CuZnS2 [P3m1], neutral Li interstitial, under +2% of biaxial strain in the (0001) plane, 36-atom cell, from the pure elements by r2SCAN -> formation enthalpy -2.3 eV